Computed values

* low-density amorphous InGaZnO$_4$ (5.53 g/cm³), O atom (bonded to 2 In and 1 Ga; 2.47 Å from the defect) at interstitial H (charge -1; as a hydroxyl; nearest metals Zn at 2.5 Å, Zn at 2.5 Å, In at 2.6 Å, Ga at 2.7 Å and Ga at 2.9 Å): HSE06 on r²SCAN geometries (remark: such values missed their lab check; a learned potential made the glass; metals trap two of the electrons, and in HSE06 such forms are almost never as stable as charge +1) ¹⁷O NMR quadrupolar coupling parameter C_Q 5.38 MHz
* bixbyite diindium trioxide, H–N complex (H$_{i}$–N$_{O}$), charge state 0, C1 symmetry: RPBE at r²SCAN's lattice H···A distance (A = nearest acceptor faced by the defect H, here O) 1.981 angstrom, d(N–H) at the defect 1.032 angstrom
* the reactant complex of the gas-phase ligand exchange Al(CH3)2Cl + Zn(C2H5)2 → Al(C2H5)(CH3)Cl + Zn(C2H5)(CH3), singlet: ωB97X-D3(BJ) length of the Al–C bond that is cleaved in the reaction 1.97 angstrom, MBO(Al–C) for the bond broken during the reaction 1.08, length of the Zn–C bond that is cleaved in the reaction 2.14 angstrom, MBO(Zn–C) for the bond broken during the reaction 0.60, d(Al–C) for the bond formed by the reaction 2.14 angstrom, aluminum-carbon bond order from Mayer analysis for the bond that the reaction forms 0.47
* ScSi (Cmcm), jump of one host Si atom into a neighboring Si vacancy, 3.67 Å jump with fractional vector 0, 0, -1: RPBE + a wind-force scattering model (remark: the same calculation in r2SCAN missed its lab check; not relaxed in its magnetic state; its sign is often wrong in transition metals) electron-wind coefficient K = Z*$_{wind}$ ρ for current along the jump (negative for a push along the electron flow) -228 μΩ-cm
* anatase-phase TiO$_2$ in which 1 Al and 1 Sb replace Ti atoms in a cell of 8 formula units, lowest in energy of the arrangements tried, cell shape and volume relaxed: r²SCAN+rVV10 (remark: this method missed its lab check; these methods wrongly put other TiO2 phases below rutile) energy with the rutile phase taken as zero 53.5 meV per formula unit
* extra Ru atom in OSG (SiCOH) in which one quarter of the bridges are CH$_2$, defect charge 0, ensemble average over cells: r²SCAN (remark: not checked against measurements; the glass is a bond-switching model) effective migration barrier over 10 Å, measured from the lowest site 1.81 eV
* O_i near the SiO$_2$/Si$_3$N$_4$ interface, depth of 2.4 Å in amorphous Si$_3$N$_4$ from interface 1, 2 Si neighbor(s) in charge state 0, 2 Si neighbor(s) in charge state -2: HISS (remark: one site in one model; shallow levels aren't counted) q(E$_F$ = E$_{VBM}$), a-Si$_3$N$_4$ 0.00 e, equilibrium defect charge in the n-type limit, E$_F$ = E$_C$ of amorphous Si$_3$N$_4$ -2 e
* NiSi (nickel monosilicide) (Pnma, No. 62), freestanding 1-nm-diameter nanowire oriented along the [010] direction, longitudinal transport at 300 K, one 22-atom Ni$_{11}$Si$_{11}$ unit per period: PBEsol on rescaled r²SCAN geometries (remark: not checked against measurements) ballistic conductance 6.02 G₀, conductance per unit cross-section in the ballistic limit 0.598 ×10¹⁵ S/m², ballistic G/A as a fraction of the bulk value 1.04, σ/σ$_{bulk}$ (same constant τ) 0.495
* Al$_2$O$_3$ (amorphous), reaction Al-O + H2O → Al-OH + H-O of one molecule with one Al-O bond, single typical site: bond length 1.79 Å, Al under attack with 4 O neighbors, departing O with 3 Al neighbors and angles to the bond of 125° and 134°: transition-state theory on r²SCAN+rVV10 (remark: not checked against measurements; a learned potential made the glass; other bonds change too; includes the molecule's move from another atom, where it may react more easily; the attacked bond doesn't fully break; no tunnelling or back reaction) log10(A/s⁻¹) at 25 °C (ZPE term included in A) 12.5, log10(A/s⁻¹) at 400 °C (ZPE term included in A) 13.0, log10(A/s⁻¹) at 900 °C (ZPE term included in A) 13.2
* gas-phase dissociation SiF2(OSiMe3)⁻ → SiF(OSiMe3) + F⁻: ωB97M-V//ωB97X-D3(BJ) (remark: not checked against measurements) dissociation energy D_0 3.26 eV
* 4H-SiC (P63mc), N on C's site next to a vacancy of Si, 4H polytype, charge -2, spin 1/2, on the hexagonal site of C and the quasi-cubic site of Si, about C1 symmetry, nucleus: Si with 4 C at 1.84 to 1.90 Å, 1.84 Å from the atom with the most spin: HSE (remark: the isotropic part lacks core polarization) ²⁹Si Fermi contact term 31.3 MHz, b(²⁹Si) (A∥ = a + 2b) 1.21 MHz
* oxygen interstitial defect in a-In-Ga-O, In/Ga = 1/2, site of a peroxide dumbbell at defect charge 0, one O lying 1.83 Å from Ga and 2.26 Å from In, its partner 2.14 and 2.45 Å from two In atoms: DD-PBE0 (remark: a learned potential made the glass; not checked against measurements, and a related check on crystals missed; a single hole may be bound too weakly; one site in one model; includes a lasting rearrangement of the glass) E$_c$ − ε(0/1-) 1.28 eV, E$_c$ − ε(1-/2-) 1.96 eV, ε(0/1-) − E$_v$ 2.57 eV, ε(1-/2-) − E$_v$ 1.88 eV
* an adatom of Ti on free-standing monolayer 2H-WSe2: HSE (remark: the same atoms are lower as another defect; not checked against measurements) binding energy of the free neutral atom to the sheet (positive if bound) 0.93 eV
* Si(001)-(2×1):Cl at an in-plane strain of −1.5%, reaction Sn (second layer) + Si (top layer) → Sn (top layer) + Si (second layer) (direct exchange between the top two layers; the two bonded atoms swap places directly, with no adatom or vacancy to help), 2.29 nm² supercell: rev-vdW-DF2//r²SCAN+rVV10 (remark: not checked against measurements) energy change of the reaction -0.06 eV
* Ge(100)-(2×1), with one H on each dimer atom, band of the bend of GeH bonded to three Ge (4 modes per cell) at the reacting site after the step Ge-H* + MoO2Cl2 → Ge-MoO2Cl* + HCl, 1.3 nm² cell: r²SCAN+rVV10 (remark: the product may have lower forms) harmonic wavenumber of the lowest mode in the band 547 cm⁻¹, harmonic frequency ω of the band's highest-frequency mode 571 cm⁻¹
* one gallium atom incorporated on the cobalt sublattice of CoSi at 3.0 Å below the Co/Si-terminated (100) face: RPBE on rescaled rev-vdW-DF2 geometries (remark: the same calculation in rev-vdW-DF2 missed its lab check on pure metals; metastable, as a structure with a displaced host atom lies lower) solute segregation energy (zero at the corresponding site 4.3 Å deep, negative where this site is more stable) -0.44 eV
* β-ZrF$_4$ (100) facet, ligand transfer F* + AlCl(CH3)2 → Cl* + AlF(CH3)2, which hands Cl to a top Zr atom (originally bonded to 6 F; already with 1 Cl in place of as many F), 1.54 nm² supercell: transition-state theory on HSE06-D3(BJ)//r²SCAN+rVV10 (remark: r2SCAN+rVV10 missed its lab check on barriers; a higher saddle may lie on the way; a lower path may exist; the products lie above the transition state) log10 of the rate constant (s⁻¹) from the adsorbed state at 150 °C 4.7, log10 of the rate constant (s⁻¹) from the adsorbed state at 250 °C 6.1, log10 of the rate constant (s⁻¹) from the adsorbed state at 350 °C 7.1
* monoclinic hafnium(IV) oxide (P2$_1$/c, No. 14), Si replacing Hf (Si$_{Hf}$): HSE lowest stable charge state -2 e
* reaction Ru(Me-amd)2(CO)2* → Ru(Me-amd)(CO)2* + Me-amd* on Ru(10-15), Me-amd: N,N'-dimethylacetamidinate: optB88-vdW//rev-vdW-DF2 (remark: the same calculation in rev-vdW-DF2 missed its lab check) E$_a$ from the adsorbed reactant 0.08 eV, apparent activation barrier, referenced to the gas-phase reactant -5.47 eV
* electron ionization of gaseous La(SiH$_3$)Cl$_2$ with neutral loss of LaCl$_2$ to leave SiH$_3$⁺ and 2 free electrons: CCSD(T)//ωB97X-D3(BJ) (remark: not checked against measurements) E$_{th}$ (thermochemical, 0 K) 10.46 eV
* the gas-phase dissociative ionization e⁻ + CrO2Br → CrO2⁺ + Br + 2 e⁻: r²SCAN-D4//ωB97X-D3(BJ) (remark: not checked against measurements) E$_{th}$ (thermochemical, 0 K) 13.00 eV
* Cl_O defect in a-Ga-Zn-O (Ga/Zn = 2/1), on a host O site, original nearest neighbours Ga (1.82 Å), Ga (1.84 Å) and Zn (1.95 Å): HSE06 (relaxed in HSE06) (remark: a learned potential made the glass; not checked against measurements; one site in one model; includes a lasting rearrangement of the glass) ΔE$_{rxn}$ of O vacancy filling (½Cl$_2$ reference, charge 0 → +1, E$_F$ = E$_C$, negative when favored) -0.74 eV, ΔE$_{rxn}$ of O vacancy filling (½Cl$_2$ reference, charge +2 → +1, E$_F$ = E$_C$, negative when favored) -1.94 eV
* amorphous Si3N4 with 4.3 NH2 and 4.3 NH per nm², Hf atom (bonded to 4 F, and to 2 N of the surface) of intact adsorbed HfF4, coverage 0.86 per nm²: PBEsol ΔSCF on r²SCAN+rVV10 geometries (remark: its lab check passed, but had no case like this; one small patch, and a learned potential made the glass; the surface is metastable, as it has a lower form; its calibration, in a metal, may not carry over; less sure for a transition metal in a compound) Hf 4f7/2 XPS binding energy referred to the vacuum level of the surface before adsorption and calibrated to a single measured peak 20.79 eV
* neutral Sr atom interacting with a neutral Ag atom in vacuum, b = 0 trajectory on the lowest electronic state found, as a function of relative translational energy: scalar-relativistic LDA (remark: not checked against measurements) closest-approach distance at 1000 eV 0.676 angstrom, closest-approach distance at 3000 eV 0.477 angstrom
* Te(SiMe3)2 adsorbed on α-cristobalite SiO2(101) with 4.9 single silanols per nm², undissociated, 0.61 molecules/nm²: r²SCAN+rVV10 Q$_{Bader}$(adsorbate), net 0.10 e, vacuum level shift ΔE$_{vac}$ due to adsorption -0.56 eV
* H-passivated Si$_{0.75}$Ge$_{0.25}$(001) with a 2×1 reconstruction, reaction H* + H* → H2(g) (recombinative desorption) at neighbouring atoms of two dimers in one row (Si-H and Si-H), 2.41 nm² supercell: ωB97M-V//r²SCAN+rVV10 (remark: r2SCAN+rVV10 missed its lab check on barriers; one random arrangement of the alloy) activation energy 2.84 eV, backward barrier from the adsorbed products 0.16 eV, overall energy barrier including desorption (largest rise from any state to a later one) 2.84 eV
* reaction of adsorbed MoO$_2$(NH$_3$) to form adsorbed MoO(NH$_2$)(OH) at the molybdenum/nitrogen-terminated (001) face of beta-phase Mo$_2$N: harmonic transition-state theory on rev-vdW-DF2 (remark: this method missed its lab check on barriers) log10(k$_1$/s⁻¹), forward step, T = 200 °C 1.2, log10(k$_1$/s⁻¹), forward step, T = 300 °C 3.1, log10(k$_1$/s⁻¹), forward step, T = 400 °C 4.4, log10 k$_b$(300 °C) in s⁻¹, backward reaction 6.6
* Si-Br bond breaking in SiH$_3$-Br (etch species: OH⁻, solvent: water), 1 M etchant, +3 explicit H2O, direct reaction, no adduct formed: DLPNO-CCSD(T)/CBS//B3LYP-D4 plus ωB97M-V/SMD solvation (remark: this method missed its lab check; no saddle was found, so a constrained structure stands in for it; in ωB97M-V/SMD it lies below a neighboring minimum, so is no barrier from that side) free energy of activation (ΔG‡) measured from the separate reactants for Si-Br bond rupture accompanied by Si-O bond formation and hydrogen transfer at 25 °C 31.8 kJ/mol
* interstitial hydrogen near the interface between amorphous Al$_2$O$_3$ and the underlying amorphous InGa$_3$Zn$_2$O$_8$, within amorphous Al$_2$O$_3$, 4.1 Å off interface 2, attached to 1 O in charge state q = +1, to 2 Al in charge state q = -1: HSE (remark: one site in one model; shallow levels aren't counted) only stable charge state within the gap of amorphous InGa$_3$Zn$_2$O$_8$ 1 e
* neutral H atom interacting with a neutral Fe atom in vacuum, lowest potential curve found, separated-atom asymptote set to zero: scalar-relativistic LDA (remark: not checked against measurements) two-body interaction energy at 0.05 Å separation 5223.4 eV, two-body interaction energy at 0.07 Å separation 3308.4 eV, two-body interaction energy at 0.1 Å separation 1960.0 eV, two-body interaction energy at 0.125 Å separation 1383.7 eV, two-body interaction energy at 0.15 Å separation 1027.2 eV, two-body interaction energy at 0.2 Å separation 617.0 eV
* the gas-phase dissociative ionization e⁻ + Mo(cod) → Mo⁺ + cod + 2 e⁻, cod: 1,5-cyclooctadiene: PBE0-D3(BJ)//ωB97X-D3(BJ) (remark: not checked against measurements) E$_{th}$ (thermochemical, 0 K) 8.96 eV
* transition state of the gas-phase abstraction Rh(acac)3 + H → Rh(CH3C(O)CHC(CH2)O)(acac)2 + H2, doublet path; acac: acetylacetonate: ωB97X-D3(BJ) bond-breaking C···H distance 1.32 angstrom, Mayer bond order (MBO) of the C–H bond being broken 0.51, r_H–H (bond being formed) 0.96 angstrom, Mayer bond index of the incipient H–H bond 0.48